Computed values

| crystal | space group | system | theory | remark | result |
|---|---|---|---|---|---|
| (Ca, O)-codoped Al0.75Sc0.25N in the layered hexagonal structure (buckling fixed at zero, 2.08% cation and 2.08% anion substitution, respectively) | - | zero external stress, random alloy modelled by one Al35Sc12CaN47O SQS | DFT (LDA) | not checked against measurements | energy referenced to the wurtzite polymorph 74.3 meV per formula unit |
| cubic Y2O3 | - | complex of Ge replacing Y and Al replacing Y, charge 0, spin 1/2, on the Y site with 6 O at a mean 2.28 Å and the Y site with 6 O at a mean 2.28 Å, about C1 symmetry, nucleus: Al with 4 O at 1.82 to 1.89 Å, part of the defect, 3.87 Å from the atom with the most spin | r2SCAN on HSE06 geometries | this charge is never the stable one | ²⁷Al quadrupolar coupling constant -5.35 MHz; local spin population from Voronoi analysis 0.000 electrons |
| the reaction Mo((CH3)3CN)2(N(CH3)2)2* → Mo((CH3)3CN)2(N(CH3)2)* + N(CH3)2* on Mo(321) precovered with 7.8 O per nm² | - | 1.67 nm² cell | harmonic transition-state theory on rev-vdW-DF2 | this method missed its lab check on clean surfaces' barriers; the layer rearranges into a higher form than its reference, and a lower one may exist; may be too fast, as any rise to the separated fragments isn't counted | common logarithm of the reaction probability per surface collision from the gas phase at 300 °C, layer blocking not included 0.0 |
| bixbyite In2O3 | - | complex of Ti replacing In and Mg replacing In, charge +1, spin 1/2, on the In site with 6 O at a mean 2.18 Å and the In site with 6 O at a mean 2.19 Å, about C1 symmetry, nucleus: In with 6 O at 2.10 to 2.48 Å, 4.6 Å from the atom with the most spin | hybrid DFT (HSE06) | a lower, rearranged state exists; the isotropic part lacks core polarization | Fermi contact hyperfine parameter a of ¹¹⁵In -82.7 MHz; b(¹¹⁵In) (A∥ = a + 2b) 2.67 MHz |
| InAs | F-43m | constant hydrostatic P = 8 GPa, tension ∥ [111], other σ_ij relaxed, σ and ε referenced to the state under P alone | DFT (r2SCAN) | on a k-mesh that may miss the band edges | theoretical energy gap E_g at tensile strain ε = 12.5% 0.00 eV; theoretical energy gap E_g at tensile strain ε = 15% 0.00 eV; theoretical energy gap E_g at tensile strain ε = 17.5% 0.00 eV; theoretical energy gap E_g at tensile strain ε = 20% 0.00 eV; theoretical energy gap E_g at tensile strain ε = 22.5% 0.00 eV; theoretical energy gap E_g at tensile strain ε = 25% 0.00 eV |
| amorphous In-Ga oxide (In:Ga = 1:1) | - | O atom (bonded to 1 In and 2 Ga; 3.86 Å from the defect) at an O vacancy with one H 4.3 Å away (charge -1; as H on metal; the missing O was bonded to 1 In and 2 Ga; the metals nearest to the vacant site are Ga at 1.6 Å, Ga at 1.7 Å, In at 1.8 Å, Ga at 2.7 Å and Ga at 4.2 Å) | DFT (r2SCAN) | such values missed their lab check; a learned potential made the glass; metals trap two of the electrons, and in HSE06 such forms are almost never as stable as charge +1 | C_Q (e²qQ/h) of ¹⁷O 3.87 MHz; quadrupolar asymmetry parameter η_Q 0.50 |
| bare Co(0001) | - | ordered monolayer of the carboxylic acid C13H10O2 (R-COOH → RCOO* + ½ H2, R = biphenyl-4-yl), 3.81 molecules per nm², 2 per cell | rev-vdW-DF2 | this kind of calculation missed its lab check; such changes were mostly too negative | coating-induced work function change -1.59 eV |
| glassy HfAl2O5 | - | reaction Hf-O + H2 → Hf-H + H-O of one molecule with one Hf-O bond, lowest among the bonds of this kind examined | r2SCAN+rVV10 | barely checked against measurements; a learned potential made the glass; probably about 0.2 eV too low, to judge by coupled cluster on molecules; the search is unsure in glasses with a metal; the attacked bond doesn't fully break | barrier height ΔE‡ relative to the infinitely separated molecule and glass 1.30 eV |
| amorphous phase of In-Ga-Zn-O with 2:1:1 cation stoichiometry | - | Zn atom (bonded to 4 O; 2.52 Å from the defect) at an O vacancy with one H 2.9 Å away (charge -1; as H on metal; the missing O was bonded to 2 In, 1 Ga and 1 Zn; the metals nearest to the vacant site are Ga at 1.6 Å, In at 1.9 Å, Zn at 2.3 Å, In at 2.3 Å and Zn at 3.0 Å) | DFT (r2SCAN) | not checked against measurements; a learned potential made the glass; it may ionize in a larger cell; metals trap two of the electrons, and in HSE06 such forms are almost never as stable as charge +1; without the cell's charged background, about 0.2 eV higher per unit of positive charge; with the core hole its sign may differ | initial-state Zn 1s core-level shift (CLS) from the mean Zn binding energy in the defect-free film -0.07 eV; initial-state chemical shift of the Zn 1s XPS binding energy from the same atom's defect-free value 0.06 eV |
| clean (110) facet of NiAl | - | ordered monolayer of the alkyne C14H26 (R-C≡CH → RCC* + ½ H2, R = dodecyl), coverage 3.46 molecules nm⁻², 2 per surface cell | rev-vdW-DF2 | this kind of calculation missed its lab check; such changes were mostly too negative | coating-induced work function change -1.37 eV |
| sphalerite ZnSe | - | Mo replacing Zn, at the chemical-potential limit giving the lowest formation energy, Δμ(Mo) = 0 eV, Δμ(Zn) = -0.58 eV (elemental references) | r2SCAN with HSE06 band edges | an unsure finite-size correction; not checked against measurements | formation energy at the VBM for charge state +3 0.83 eV |
| m-HfO2(-111) surface with mixed hydroxylation, 2.3 bridging and 2.3 terminal OH per nm² | - | reaction O-W(NtBu)2(NMe2)* + H2O → O-W(NtBu)2(OH)* + HNMe2 (co-reactant's ligand exchange; following O-H* + W(NtBu)2(NMe2)2 → O-W(NtBu)2(NMe2)* + HNMe2; the grafted W is bonded to two O of the surface), surface cell area 1.31 nm² | r2SCAN+rVV10 | - | ZPE correction to the activation barrier, relative to the adsorbed state -0.09 eV; ΔE_ZPE of the TS with respect to the separated reactants 0.04 eV; zero-point energy correction to the adsorption energy before reaction 0.12 eV; zero-point energy correction to the reaction energy from the separated reactants to the separated products 0.05 eV |
| H/GaN(000-1) | - | reaction AlCH3(g) + H* → AlH(CH3)* (insertion in a surface bond) at a surface N atom, 0.75 ML H coverage, 1.05 nm² surface cell | transition-state theory on ωB97M-V//r2SCAN+rVV10 | not checked against measurements | log10 of the rate in s⁻¹ per unoccupied site for gas-phase reactant at 1 Torr crossing the barrier at 900 °C 4.6; log10 of the rate in s⁻¹ per unoccupied site for gas-phase reactant at 1 Torr crossing the barrier at 1100 °C 4.4; log10 of the rate constant in s⁻¹ from the adsorbed state at 700 °C 8.1; log10 of the rate constant in s⁻¹ from the adsorbed state at 900 °C 9.0; log10 of the rate constant in s⁻¹ from the adsorbed state at 1100 °C 9.7 |
| amorphous phase of In-Ga-Zn-O with 4:1:1 cation stoichiometry | - | O atom (bonded to 4 In; to 5 In without the defect; 2.81 Å from the defect) at an O vacancy (charge +2; the missing O was bonded to 3 In and 2 Zn; nearest metals In at 2.3 Å, Zn at 2.5 Å, In at 2.5 Å, Zn at 2.5 Å and In at 2.6 Å) | LAK on r2SCAN geometries | such values missed their lab check; a learned potential made the glass; includes a lasting rearrangement of the glass | C_Q (e²qQ/h) of ¹⁷O 1.71 MHz |
| Al(CH2CHCH2) adsorbed on Al-terminated Ni2Al3(10-11) | - | - | RPBE//rev-vdW-DF2 | the same calculation in rev-vdW-DF2 missed its lab check | formation energy w.r.t. Al(s) + CH4(g) + H2(g) 3.04 eV |
| gas-phase protolysis Pt(MeCp)(CH3)3 + CH3C(O)OH → Pt(CH3C(O)O)(CH3)3 + MeCpH | - | MeCpH: 1-methylcyclopentadiene | PBE0-D3(BJ)//ωB97X-D3(BJ) | the same calculation in ωB97M-V missed its lab check on transition metals' reaction enthalpies | ΔH of reaction at 298 K 53.3 kJ/mol |
| amorphous phase of In-Ga-Zn-O with 2:1:3 cation stoichiometry | - | O atom (bonded to 3 In and 1 Zn at 1.99 to 2.21 Å) (the lower in coupling of 2 such), no defects, quench #5 | r2SCAN with semicore states | such values missed their lab check; a learned potential made the glass | C_Q (e²qQ/h) of ¹⁷O -2.96 MHz |
| hydrogen interstitial (H_i) in amorphous In-La oxide with In:La = 5:1 | - | site average | HISS | a learned potential made the glass; not checked against measurements; a larger cell would probably lower r2SCAN's barrier at some sites | lowest elementary-step barrier for H leaving a metal to become a hydroxyl, charge -1 1.36 eV |
| AlZr | Cmcm | complex of a Zr-site vacancy and a N interstitial defect, in a hole beside the vacant site | PBEsol + defect scattering theory | not checked against measurements; another form has nearly the same energy | direction-averaged residual resistivity per atomic percent in the dilute limit 50.3 μΩ cm per at.% |
| Si(100)-(2×1), with one OH and one H on each dimer, and every OH on the same side of the row | - | N atom (in a molecule with no bond to the surface; bonded to H and 2 C) of intact adsorbed imidazole, coverage 0.85 per nm² | r2SCAN ΔSCF on r2SCAN+rVV10 geometries | the surface is metastable, as it has a lower form | N 1s binding energy (referenced to the vacuum level of the adsorbate-free surface, calibrated to one measured line) 406.18 eV |
| OH-terminated α-cristobalite SiO2(101) with 4.9 OH nm⁻² as single silanols | - | reaction O-H* + O-Mg(C5H5)* → (O)2Mg* + CpH (later ligand exchange; following O-H* + MgCp2 → O-Mg(C5H5)* + CpH; the grafted Mg is bonded to one O and one OH of the surface), 1.63 nm² surface cell | r2SCAN+rVV10 | - | zero-point correction to the activation barrier -0.13 eV |
| layered hexagonal (held flat) AlN with Zn on 8.33% of the cation sites and Ti on 8.33% of the cation sites | - | clamped to the wurtzite phase's (0001) plane at -3% biaxial strain, one quasi-random Al40Zn4Ti4N48 cell | HSE06 on r2SCAN+rVV10 geometries | this method missed its lab check | theoretical energy band gap (counting any defect levels) 2.5 eV |
| overlayer of Al2O3 on (001)-oriented GaAs terminated by gallium atoms | - | Ga dangling bond (backed by two As and one O) (charge +1; 0.9 Å into the GaAs from the interface; nearest its centre are Ga at 0.0 Å, O at 1.8 Å and As at 2.4 Å) in a stack | PBEsol on HSE06 geometries | atoms' shifts narrowly missed their lab check; one small model of the interface | initial-state shift in the 2p binding energy of one gallium atom caused by the defect centered 4.1 Å away 0.29 eV; initial-state shift in the 1s binding energy of one oxygen atom caused by the defect centered 4.1 Å away 0.25 eV; initial-state shift in the 3d binding energy of one arsenic atom caused by the defect centered 4.1 Å away 0.26 eV |
| CH3 adsorbate on delta-Ni2Si(100) indexed with b < a < c, Ni termination, precovered with Cl at 5.7 nm⁻² | - | 1.05 nm² surface supercell | rev-vdW-DF2 | this method missed its lab check on clean surfaces | adsorption energy E_ads (negative = bound) -2.23 eV; shift in adsorption energy vs. the clean surface (positive if weaker) -0.05 eV |